When Ba12Zn6Al (Im-3) is calculated with r2SCAN, the shear modulus is 7.4 GPa, the Young's modulus is 18.8 GPa, the Poisson ratio is 0.28, the density is 4.26 g/cm³, the hydrostatic bulk modulus is 14.0 GPa and the universal anisotropy index is 0.00.
We ran r2SCAN+rVV10 on SmAsTe (Pnma) and found that its shear modulus is 46.7 GPa, its Young's modulus is 115 GPa, its Poisson ratio is 0.23, its density is 7.48 g/cm³, its hydrostatic bulk modulus is 70.4 GPa and its universal anisotropy index is 0.28.
We ran r2SCAN on Ga3Y4Si (Pmm2) and found that its shear modulus is 54.0 GPa, its Young's modulus is 131 GPa, its Poisson ratio is 0.22, its density is 5.27 g/cm³, its hydrostatic bulk modulus is 77.0 GPa and its universal anisotropy index is 0.30.
When CoLaAsO6 (C2) is calculated with r2SCAN+U, the shear modulus is 65.4 GPa, the Young's modulus is 173 GPa, the Poisson ratio is 0.32, the density is 5.65 g/cm³, the hydrostatic bulk modulus is 162 GPa and the universal anisotropy index is 1.2.
We ran r2SCAN on Ru6ZrP4 (P-6m2) and found that its shear modulus is 107 GPa, its Young's modulus is 282 GPa, its Poisson ratio is 0.32, its density is 9.08 g/cm³, its hydrostatic bulk modulus is 263 GPa and its universal anisotropy index is 0.19.
When SrCo2Si (R-3m) is calculated with r2SCAN, the shear modulus is 37.2 GPa, the Young's modulus is 97.4 GPa, the Poisson ratio is 0.31, the density is 5.00 g/cm³, the hydrostatic bulk modulus is 80.2 GPa and the universal anisotropy index is 6.8.
We ran r2SCAN on ZnCa2Si (P21/m) and found that its shear modulus is 33.1 GPa, its Young's modulus is 79.6 GPa, its Poisson ratio is 0.20, its density is 2.92 g/cm³, its hydrostatic bulk modulus is 43.6 GPa and its universal anisotropy index is 0.60.
We ran r2SCAN on Co2YGeSi (I4mm) and found that its shear modulus is 96.5 GPa, its Young's modulus is 238 GPa, its Poisson ratio is 0.23, its density is 6.83 g/cm³, its hydrostatic bulk modulus is 148 GPa and its universal anisotropy index is 0.20.
When Co2YLaGe2C (Cm) is calculated with r2SCAN, the shear modulus is 56.3 GPa, the Young's modulus is 142 GPa, the Poisson ratio is 0.26, the density is 6.92 g/cm³, the hydrostatic bulk modulus is 97.0 GPa and the universal anisotropy index is 1.4.
We ran r2SCAN on LuAgSn (P-62m) and found that its shear modulus is 43.9 GPa, its Young's modulus is 112 GPa, its Poisson ratio is 0.28, its density is 9.87 g/cm³, its hydrostatic bulk modulus is 83.5 GPa and its universal anisotropy index is 0.19.
When MgAgAu (Imm2) is calculated with r2SCAN, the shear modulus is 21.1 GPa, the Young's modulus is 58.9 GPa, the Poisson ratio is 0.39, the density is 10.4 g/cm³, the hydrostatic bulk modulus is 91.8 GPa and the universal anisotropy index is 18.
When Sc2MgAg2Au2In (P-4m2) is calculated with r2SCAN, the shear modulus is 32.6 GPa, the Young's modulus is 88.3 GPa, the Poisson ratio is 0.35, the density is 9.27 g/cm³, the hydrostatic bulk modulus is 99.9 GPa and the universal anisotropy index is 2.8.
We ran r2SCAN on Ag7Ca2 (Cmcm) and found that its shear modulus is 26.3 GPa, its Young's modulus is 70.4 GPa, its Poisson ratio is 0.34, its density is 7.53 g/cm³, its hydrostatic bulk modulus is 71.4 GPa and its universal anisotropy index is 0.08.
We ran r2SCAN on Zn6AgPd (P-6m2) and found that its shear modulus is 38.3 GPa, its Young's modulus is 103 GPa, its Poisson ratio is 0.35, its density is 8.80 g/cm³, its hydrostatic bulk modulus is 116 GPa and its universal anisotropy index is 0.15.
We ran r2SCAN+rVV10 on C11H16O3 (C2221) and found that its shear modulus is 8.4 GPa, its Young's modulus is 20.9 GPa, its Poisson ratio is 0.25, its density is 1.44 g/cm³, its hydrostatic bulk modulus is 14.0 GPa and its universal anisotropy index is 0.16.
We ran r2SCAN on Ru2Cr2N (R-3m) and found that its shear modulus is 163 GPa, its Young's modulus is 397 GPa, its Poisson ratio is 0.21, its density is 9.45 g/cm³, its hydrostatic bulk modulus is 231 GPa and its universal anisotropy index is 0.18.
We ran r2SCAN on GaZnY2 (Fm-3m) and found that its shear modulus is 44.4 GPa, its Young's modulus is 110 GPa, its Poisson ratio is 0.24, its density is 5.75 g/cm³, its hydrostatic bulk modulus is 69.4 GPa and its universal anisotropy index is 0.68.
We ran r2SCAN on SnAl2Au2 (P63/mmc) and found that its shear modulus is 36.3 GPa, its Young's modulus is 97.5 GPa, its Poisson ratio is 0.34, its density is 9.46 g/cm³, its hydrostatic bulk modulus is 104 GPa and its universal anisotropy index is 1.5.
We ran r2SCAN on CaSc2Ga3 (P4/mmm) and found that its shear modulus is 32.9 GPa, its Young's modulus is 84.4 GPa, its Poisson ratio is 0.28, its density is 4.62 g/cm³, its hydrostatic bulk modulus is 64.7 GPa and its universal anisotropy index is 3.4.
We ran r2SCAN on ThCr2Si2-type SrCo2Si2 (I4/mmm) and found that its shear modulus is 67.4 GPa, its Young's modulus is 159 GPa, its Poisson ratio is 0.18, its density is 5.26 g/cm³, its hydrostatic bulk modulus is 70.5 GPa and its universal anisotropy index is 1.7.
When PtIrCa2Ge4 (Amm2) is calculated with r2SCAN, the shear modulus is 33.1 GPa, the Young's modulus is 86.9 GPa, the Poisson ratio is 0.31, the density is 8.16 g/cm³, the hydrostatic bulk modulus is 68.6 GPa and the universal anisotropy index is 1.4.
We ran r2SCAN on NbNiAs2 (Pnma) and found that its shear modulus is 83.8 GPa, its Young's modulus is 214 GPa, its Poisson ratio is 0.28, its density is 8.11 g/cm³, its hydrostatic bulk modulus is 158 GPa and its universal anisotropy index is 0.33.
When ZrHfN2 (R-3m) is calculated with r2SCAN, the shear modulus is 161 GPa, the Young's modulus is 404 GPa, the Poisson ratio is 0.25, the density is 10.4 g/cm³, the hydrostatic bulk modulus is 270 GPa and the universal anisotropy index is 0.45.
We ran r2SCAN+rVV10 on InScBa2Te5 (Cmc21) and found that its shear modulus is 18.4 GPa, its Young's modulus is 46.6 GPa, its Poisson ratio is 0.27, its density is 5.63 g/cm³, its hydrostatic bulk modulus is 33.0 GPa and its universal anisotropy index is 0.50.
When Cs3SbBr6 (P42/m) is calculated with r2SCAN+rVV10, the shear modulus is 8.1 GPa, the Young's modulus is 20.9 GPa, the Poisson ratio is 0.29, the density is 4.40 g/cm³, the hydrostatic bulk modulus is 16.3 GPa and the universal anisotropy index is 0.13.
We ran r2SCAN on AlV4C2P (P-6m2) and found that its shear modulus is 148 GPa, its Young's modulus is 357 GPa, its Poisson ratio is 0.20, its density is 5.18 g/cm³, its hydrostatic bulk modulus is 201 GPa and its universal anisotropy index is 0.21.
When YMg2Ni (Cmcm) is calculated with r2SCAN, the shear modulus is 28.1 GPa, the Young's modulus is 73.1 GPa, the Poisson ratio is 0.30, the density is 3.94 g/cm³, the hydrostatic bulk modulus is 60.7 GPa and the universal anisotropy index is 1.4.
When Ag3LaCa2 (P4/mmm) is calculated with r2SCAN, the shear modulus is 16.5 GPa, the Young's modulus is 43.9 GPa, the Poisson ratio is 0.33, the density is 5.79 g/cm³, the hydrostatic bulk modulus is 42.5 GPa and the universal anisotropy index is 0.43.
When Fe2Sb3Te (Pm) is calculated with r2SCAN, the shear modulus is 57.4 GPa, the Young's modulus is 134 GPa, the Poisson ratio is 0.17, the density is 7.94 g/cm³, the hydrostatic bulk modulus is 59.9 GPa and the universal anisotropy index is 2.5.
When CuPd8Si2 (C2/m) is calculated with r2SCAN, the shear modulus is 39.6 GPa, the Young's modulus is 110 GPa, the Poisson ratio is 0.39, the density is 10.2 g/cm³, the hydrostatic bulk modulus is 160 GPa and the universal anisotropy index is 1.5.
When VKP2S7 (C2) is calculated with r2SCAN, the shear modulus is 11.3 GPa, the Young's modulus is 28.5 GPa, the Poisson ratio is 0.26, the density is 2.34 g/cm³, the hydrostatic bulk modulus is 17.3 GPa and the universal anisotropy index is 3.3.
When Ti8Ni3Pd (P4/mmm) is calculated with r2SCAN, the shear modulus is 61.0 GPa, the Young's modulus is 161 GPa, the Poisson ratio is 0.32, the density is 6.21 g/cm³, the hydrostatic bulk modulus is 151 GPa and the universal anisotropy index is 0.83.